Compound, System, Theory, Remark, Result
wurtzite CoO(0001) with 5.7 bridging OH per nm² (a model of cobalt's native oxide), "reaction O-H* + Ru(PhEt)(Et-chd) → O-Ru(PhEt)(Et-chd·H)* (Ru(PhEt)(Et-chd) = (1-ethyl-1,4-cyclohexadiene)(ethylbenzene)ruthenium), 1.40 nm² cell", HSE06-D3(BJ)//r2SCAN+rVV10, r2SCAN+rVV10 missed its lab check on barriers; a lower path may exist; crowded by its periodic images, E_a from the adsorbed state 1.85 eV; energy of the transition state with respect to the separated reactants 0.82 eV
clean tungsten (110) surface, "reaction C7H18NSi* + H2O → SiMe3(NEt2) + OH* at a full inhibitor layer of (diethylamino)trimethylsilane (bound by SiMe3(NEt2) → SiC7H18N* + ½ H2; 2.0 per nm²), slab cell with a surface area of 1.48 nm²", RPBE//r2SCAN+rVV10, r2SCAN+rVV10 missed its lab check on layers' densities and losses, "E_a from the adsorbed state 0.80 eV; energy of the transition state with respect to the separated reactants 1.19 eV; energy change of reaction from isolated reactants to adsorbed products -1.41 eV; ΔE, separated reactants → separated products -2.44 eV; overall energy change from isolated reactants to isolated products (with annealing of the surface) -2.43 eV; desorption energy E_des of the gas-phase product -1.03 eV"
clean (001) surface of C54-type TiSi2, "reaction Ru(EtCp)(dmpd) → C14H19Ru* + H* (by C-H scission; Ru(EtCp)(dmpd) = (2,4-dimethylpentadienyl)(ethylcyclopentadienyl)ruthenium), slab cell with a surface area of 1.57 nm²", rev-vdW-DF2//r2SCAN+rVV10, r2SCAN+rVV10 missed its lab check on barriers; a higher saddle may lie on the way; its electronic state is in doubt; the adsorbed molecule has a nearly broken bond; the slab has a lower form, E_a from the adsorbed state 0.75 eV
Cl-covered Si0.5Ge0.5(100)-(2×1) in which both atoms of every dimer carry one Cl each, "reaction SiCl4 → SiCl3* + Cl* (opening one of the surface's Si-Ge bonds), slab cell with a surface area of 1.22 nm²", HSE06-D3(BJ)//r2SCAN+rVV10, r2SCAN+rVV10 missed its lab check on barriers; one random arrangement of the alloy, E_a from the adsorbed state 3.11 eV; energy of the transition state with respect to the separated reactants 2.76 eV
"Si(100)-(2×1), with one H on each dimer atom, carrying the product of Ru(dmbd)(CO)3 → Ru(dmbd)(CO)2* + CO", "reaction Ru(dmbd)(CO)2* + H2 → Ru(dmbd)(CO)(H2)* + CO, 1.18 nm² cell", HSE06-D3(BJ)//r2SCAN+rVV10, not checked against measurements; other bonds change too, "E_a from the adsorbed state 1.87 eV; energy of the transition state with respect to the separated reactants 1.77 eV; energy change of reaction from isolated reactants to adsorbed products 1.70 eV; ΔE, separated reactants → separated products 1.96 eV; desorption energy E_des of the gas-phase product 0.27 eV"
clean TiN(100) surface, "reaction Ru(acac)2(CO)2 → C12H13O6Ru* + H* (by C-H scission, with the H going to the surface's N; Ru(acac)2(CO)2 = bis(acetylacetonato)dicarbonylruthenium), slab cell with a surface area of 1.78 nm²", rev-vdW-DF2//r2SCAN+rVV10, r2SCAN+rVV10 missed its lab check on barriers; the adsorbed molecule has a nearly broken bond, E_a from the adsorbed state 1.43 eV
"Cu2O(100) with 5.6 bridging OH per nm² (a model of copper's native oxide), carrying the product of CoCp(CO)2 → C7H4CoO2* + H* (by C-H scission)", "reaction Co(CO)2(C5H4)* + H2 → Co(CO)(C5H4)(H2)* + CO (with the co-reactant's H-H bond parted), slab cell with a surface area of 1.43 nm²", r2SCAN+rVV10, "not checked against measurements; a higher saddle may lie on the way; a spin crossing wasn't calculated; an approximate top, which may be no true saddle; its electronic state is in doubt; the precursor's own reaction is doubtful", E_a from the adsorbed state 1.75 eV; energy of the transition state with respect to the separated reactants 1.65 eV
2×1-reconstructed Ge(100) with both atoms of each dimer terminated by one H apiece, "reaction Ge-H* + HfCl4 → Ge-Cl* + HfHCl3, slab cell with a surface area of 1.28 nm²", HSE06-D3(BJ)//r2SCAN+rVV10, r2SCAN+rVV10 missed its lab check on barriers, E_a from the adsorbed state 1.24 eV; energy of the transition state with respect to the separated reactants 0.45 eV
fluorine-functionalized amorphous HfO2 at a coverage of 6.7 F/nm², "reaction C4H9S* → C4H8 + S* + H* at a full inhibitor layer of butanethiol (bound by BuSH + F* → C4H9S* + HF; 4.2 per nm²), slab cell with a surface area of 1.19 nm²", HSE06-D3(BJ)//r2SCAN+rVV10, r2SCAN+rVV10 missed its lab check on layers' densities and losses; one patch of a glass that a learned potential made; the slab has a lower form, "ΔE‡ 2.44 eV; ΔE_r (products adsorbed on the surface) 1.24 eV; reaction energy ΔE, products fully separated 1.85 eV; desorption energy E_des of the gas-phase product 0.61 eV"
amorphous WO3 with 4.1 OH per nm² (a model of tungsten's native oxide) on which MoOF4 has reacted with a surface O-H* to give O-MoOF3* and HF, "reaction MoOF3* + H2 → MoHOF2* + HF, slab cell with a surface area of 1.46 nm²", optB88-vdW//r2SCAN+rVV10, not checked against measurements; one patch of a glass that a learned potential made; the precursor's own reaction is doubtful, "E_a from the adsorbed state 1.50 eV; energy of the transition state with respect to the separated reactants 1.31 eV; energy change of reaction from isolated reactants to adsorbed products 1.14 eV; ΔE, separated reactants → separated products 1.63 eV; overall energy change from isolated reactants to isolated products (with annealing of the surface) 1.32 eV; desorption energy E_des of the gas-phase product 0.49 eV"
"Ru(0001)-(2×2)-O (0.25 ML, hcp sites)", "reaction Hf(MeCp)2Me(OMe) → Hf(MeCp)2Me* + OMe* (Hf(MeCp)2Me(OMe) = methoxo(methyl)bis(methylcyclopentadienyl)hafnium), slab cell with a surface area of 1.01 nm²", optB88-vdW//r2SCAN+rVV10, r2SCAN+rVV10 missed its lab check on barriers; a lower path may exist; crowded by its periodic images, E_a from the adsorbed state 0.62 eV; energy of the transition state with respect to the separated reactants -0.90 eV
clean copper (111) surface, "reaction Ru(PhEt)(Et-chd) → C16H21Ru* + H* (by C-H scission; Ru(PhEt)(Et-chd) = (1-ethyl-1,4-cyclohexadiene)(ethylbenzene)ruthenium), slab cell with a surface area of 1.48 nm²", optB88-vdW//r2SCAN+rVV10, r2SCAN+rVV10 missed its lab check on barriers; a lower path may exist, E_a from the adsorbed state 1.37 eV; energy of the transition state with respect to the separated reactants 0.26 eV
clean molybdenum (110) surface, "reaction Ru(cymene)(chd) → Ru(chd)* + cymene* (Ru(cymene)(chd) = (1,3-cyclohexadiene)(p-cymene)ruthenium), slab cell with a surface area of 1.12 nm²", rev-vdW-DF2//r2SCAN+rVV10, r2SCAN+rVV10 missed its lab check on barriers; a higher saddle may lie on the way; crowded by its periodic images; the adsorbed molecule has a nearly broken bond, E_a from the adsorbed state 2.49 eV
"rutile SnO2(110), hydroxylated (terminal OH: 4.7 nm⁻², bridging OH: 4.7 nm⁻²)", "reaction O-H* + MoO2Cl2 → O-MoO2Cl* + HCl, slab cell with a surface area of 1.29 nm²", ωB97M-V//r2SCAN+rVV10, r2SCAN+rVV10 missed its lab check on barriers; sensitive to the slab's thickness, E_a from the adsorbed state 0.79 eV; energy of the transition state with respect to the separated reactants -0.30 eV
"clean c-TaN(100), distorted", "reaction C4H12NSi* → CH3* + C3H9NSi* at a full inhibitor layer of bis(dimethylamino)dimethylsilane (bound by SiMe2(NMe2)2 → SiC4H12N* + C2H6N*; 1.3 per nm²), slab cell with a surface area of 1.54 nm²", r2SCAN+rVV10, this method missed its lab check on layers' densities and losses; a structure isn't fully relaxed; its electronic state is in doubt; the ideal slab's distortion is peculiar to this cell, ΔE‡ 1.56 eV
amorphous Si3N4 with 4.3 × 10¹⁴ F/cm² and 4.3 × 10¹⁴ NH/cm², "reaction N-H* + Hf(MeCp)2Me(OMe) → N-Hf(MeCp)2Me* + MeOH (Hf(MeCp)2Me(OMe) = methoxo(methyl)bis(methylcyclopentadienyl)hafnium), slab cell with a surface area of 1.16 nm²", rev-vdW-DF2//r2SCAN+rVV10, r2SCAN+rVV10 missed its lab check on barriers; its edge-sharing tetrahedra may be unusually reactive; one patch of a glass that a learned potential made; the slab has a lower form, E_a from the adsorbed state 1.20 eV; energy of the transition state with respect to the separated reactants 0.30 eV
"bare NiSi(010) surface, indexed in Pnma with b as the shortest axis", "reaction C5H14NSi* → CH2* + C4H12NSi* at a full inhibitor layer of (dimethylamino)trimethylsilane (bound by SiMe3(NMe2) → SiC5H14N* + ½ H2; 0.9 per nm²), slab cell with a surface area of 1.13 nm²", optB88-vdW//r2SCAN+rVV10, r2SCAN+rVV10 missed its lab check on layers' densities and losses; the slab has a lower form, ΔE‡ 1.87 eV
hydroxylated (0001) face of hexagonal wurtzite ZnO with OH in bridging positions at 5.6 groups per nm², "reaction Mo(CO)6 → Mo(CO)5* + CO, slab cell with a surface area of 1.08 nm²", rev-vdW-DF2//r2SCAN+rVV10, r2SCAN+rVV10 missed its lab check on barriers; the polar slab has an unscreened field, E_a from the adsorbed state 0.90 eV; energy of the transition state with respect to the separated reactants 0.58 eV
"disordered RuO2 layer on Ru(0001), with 3.8 OH per nm² (a model of ruthenium's native oxide)", "reaction C4H9S* → C4H9* + S* at a full inhibitor layer of butanethiol (bound by BuSH + OH* → C4H9S* + H2O; 3.8 per nm²), 1.57 nm² cell", optB88-vdW//r2SCAN+rVV10, r2SCAN+rVV10 missed its lab check on layers' densities and losses; its electronic state is in doubt; one patch of a glass that a learned potential made, ΔE‡ 1.42 eV
amorphous Al2O3 with 7.2 OH/nm², "reaction [C6H5N]H* + MoO2(acac)2 → [C6H5N]MoO2(acac)* + Hacac (MoO2(acac)2 = bis(acetylacetonato)dioxomolybdenum) at a full inhibitor layer of aniline (bound by aniline + OH* → C6H6N* + H2O; 4.5 per nm²), slab cell with a surface area of 1.11 nm²", r2SCAN+rVV10, "not checked against measurements; crowded by its periodic images; from a constrained structure, not a true saddle; one patch of a glass that a learned potential made; the slab has a lower form", E_a from the adsorbed state 4.73 eV
"O-Ru(dmpd)*-decorated amorphous TiO2 (4.1 OH per nm²), made by O-H* + Ru(dmpd)2 → O-Ru(dmpd)* + Hdmpd", "reaction Ru(dmpd)* + H2 → RuH(dmpd)* + H* (with that H on an atom that held the fragment), slab cell with a surface area of 1.46 nm²", optB88-vdW//r2SCAN+rVV10, not checked against measurements; one patch of a glass that a learned potential made; the precursor's own reaction is doubtful, E_a from the adsorbed state 0.60 eV; energy of the transition state with respect to the separated reactants 0.21 eV; energy change of reaction from isolated reactants to adsorbed products -0.53 eV
"methylated amorphous SiO2 (a model of SiOCH), with 2.8 Si-CH3 and 1.4 OH per nm², carrying the product of O-H* + Mo(cht)(CO)3 → O-Mo(CO)3(cht·H)*", "reaction Mo(CO)3(cht·H)* + H2 → MoH(CO)3(cht·H)* + H* (with that H on an atom that held the fragment), slab cell with a surface area of 1.45 nm²", r2SCAN+rVV10, not checked against measurements; a higher saddle may lie on the way; one patch of a glass that a learned potential made; the precursor's own reaction is doubtful; the slab may have a lower form, E_a from the adsorbed state 1.04 eV; energy of the transition state with respect to the separated reactants 0.97 eV
"amorphous MoO3 with 4.1 OH per nm² (a model of molybdenum's native oxide), carrying the product of O-H* + Ru(dmpd)2 → O-Ru(dmpd)* + Hdmpd", "reaction Ru(dmpd)* + H2 → RuH(dmpd)* + H* (with that H on an atom that held the fragment), slab cell with a surface area of 1.46 nm²", r2SCAN+rVV10, "not checked against measurements; from a constrained structure, not a true saddle; one patch of a glass that a learned potential made; the precursor's own reaction is doubtful", E_a from the adsorbed state 1.00 eV; energy of the transition state with respect to the separated reactants 0.86 eV